Computed values

B1 gallium mononitride, Hf_Ga center, 1-in-27 replacement
functional: PBEsol
substitution energy: -3.03 eV

Cu3AsS4 (space group No. 215), Te_Cu center, 1-in-12 replacement
functional: HSE06
substitution energy: 2.99 eV

Ni4Ir2TiHfGe4 (space group No. 107)
functional: optPBE-vdW
remark: doubtful: the cell and its end members may not have kept one structure
energy of mixing from TiIrNi2Ge2 and HfIrNi2Ge2 in the P4mm structure: 3.107 meV/atom

Co4Ru3Ge2Si2 (space group No. 156)
functional: PBEsol
density of states within about 0.4 eV of the Fermi level: 1.003 states/eV per atom
spin polarisation near the Fermi level: -11.52 %
largest spin moment on one atom: 1.294 μB

CdZnS2 (space group Pmn21), (110) surface, 6.8 Å film
functional: N12-SX
theoretical smallest direct gap: 3.045 eV

Pt3PdTe7Se (space group No. 1)
functional: r2SCAN
energy of mixing from PdPt3Se8 and PdPt3Te8 in the R-3 structure: 3.618 meV/atom
Poisson's ratio (Hill average): 0.356
longitudinal speed of sound in a polycrystal: 3.757 km/s
transverse speed of sound in a polycrystal: 1.775 km/s
elastic Debye temperature: 206.4 K

Rh5Sc2B2Si (space group No. 127)
functional: r2SCAN
lattice constant a: 9.107 Å
lattice constant c: 3.104 Å

WMoTa2Si2C6 (space group No. 8)
functional: PBEsol+DMFT
theoretical band gap: 0.00 eV

LaAuO (space group R-3m), (11-20) surface, 4.1 Å film
functional: SCAN+rVV10
electron affinity: 2.66 eV

Zn2Ag3CuSi2S8 (space group No. 5)
functional: r2SCAN
formation energy: -0.65 eV per atom

Zn6HfSc2 (space group No. 191)
functional: PET-OMAD-S (machine-learned potential)
volume: 16.4 Å³ per atom

MnFe2Al3 (space group P4/mmm)
functional: PET-OMat-S (machine-learned potential)
remark: without LO-TO splitting
highest zone-center phonon frequency: 342 cm⁻¹

Zn2Ir2YLaCa2 (space group No. 5)
functional: HSEsol+SOC
theoretical band gap: 0.00 eV

Mg2BaAs2 (100) (space group No. 139), 17.2 Å thick
functional: LAK
electron affinity: 3.26 eV

Al3Ga2InSb4P2 (space group No. 1)
functional: vdW-DF2
remark: doubtful: it includes the strain energy of another functional's geometry
energy of mixing from InGa2Al3Sb6 and InGa2Al3P6 in the R3 structure: 50.29 meV/atom

V3MgO4F4 (space group No. 6)
functional: r²SCAN0
remark: doubtful
theoretical widest gap near the Fermi level: 1.805 eV
theoretical gap between filled and empty levels: 1.805 eV